Simulation summary

Task: estimate the hybrid DFT (HSE06) result for HfWV2O8 (Cmmm) (spins ferromagnetic).
Answer: highest spin magnetic moment among all atomic sites 1.812 Bohr magnetons

Q: What does DFT (r2SCAN) give for ordered Ga0.75Al0.25As (Amm2) (-4.5% uniaxial strain along [001])?
A: The calculated minimum direct band gap is 0.724 eV.
When Ga0.75Al0.25As (alloy, F-43m) is measured, the band gap is 1.81 eV (film, 300 K, direct, reflectivity).

Task: estimate the DFT (r2SCAN) result for LiHgPO4 (Pnma).
Answer: orientationally averaged effective hole mass (harmonic average) 1.785 m_0

Q: What does DFT-PBE give for EuBaHfTiO6 (F-43m) (-1% biaxial strain in the (001) plane)?
A: The density is 7.652 g/cc, the mean nearest-neighbour (NN) spacing is 2.160 angstrom, the shortest O nearest-neighbour distance is 1.966 angstrom, the distance from O to its farthest first-shell neighbor is 2.087 angstrom and the (001) out-of-plane strain is 0.619 %.

Q: What does PET-MAD-S 1.6+D3(BJ) (machine-learned potential) give for WSSe (Pm) (-3.6% biaxial strain in the (001) plane)?
A: The strain energy is 43.55 meV/atom and the mean in-plane normal stress in the tension-positive convention is -10.20 GPa.

Q: What does DFT (LDA) give for hcp Ni (P63/mmc) (+1.6% uniaxial strain along [1-100], other dimensions held) (remark: doubtful)?
A: The average band velocity magnitude at E_F is 1.952 10⁵ m/s.

Q: What does hybrid DFT (HSE06) give for CsRbSr2I6 (P4/mmm) (at 4 GPa)?
A: The calculated bandgap is 4.67 eV.

Q: What does DFT (LDA) give for In3GaTe3Se (Immm) (remark: doubtful: it includes the strain energy of another functional's geometry)?
A: The ΔE_f is -0.28 eV atom⁻¹.

Task: estimate the SevenNet-l3i5 (machine-learned potential) result for CaMnTe2 (C2/m).
Answer: atomic volume 29.0 Å³ per atom

Q: What does PET-MAD-S 1.6 (machine-learned potential) give for ordered Hf0.75Zr0.25O2 (I-42m) (-3% uniaxial strain along [001])?
A: The atomic volume is 10.9 Å³ per atom.

Q: What does DFT-PBEsol give for MoSnS2Se2 (P3m1) (on the lattice of ZrSnS2Se2)?
A: The mean density of states in a window of roughly ±0.4 eV centred on E_F is 0.659 states/eV per atom and the highest spin magnetic moment among all atomic sites is 0.001 Bohr magnetons.

Task: estimate the HSE06@PBE result for spinel ZnGa2O4 (Fd-3m).
Answer: calculated bandgap 3.97 eV

Q: What does DFT-PBE give for IrCo (R-3m) (-0.8% biaxial strain in the (0001) plane)?
A: The mean density of states in a window of roughly ±0.4 eV centred on E_F is 1.246 states/eV per atom and the highest spin magnetic moment among all atomic sites is 1.474 Bohr magnetons.

Q: What does PBE+D3(BJ) give for TaReS3Te (P3m1)?
A: The density is 8.662 g/cc, the mean nearest-neighbour (NN) spacing is 2.479 angstrom, the lattice constant a is 3.278 angstrom, the unit-cell edge length c is 12.17 angstrom and the mean Re-site bond distance (CN = 3) is 2.372 angstrom.

Q: What does DFT (r2SCAN) give for ZrTaNb2N4 (P3m1) (-1.2% biaxial strain in the (0001) plane)?
A: The (0001) out-of-plane strain is 0.564 %.

Task: estimate the RPBE+D3 result for BeAu4S6 (R-3m) (remark: doubtful: it includes the strain energy of another functional's geometry).
Answer: ΔE_f -0.02 eV atom⁻¹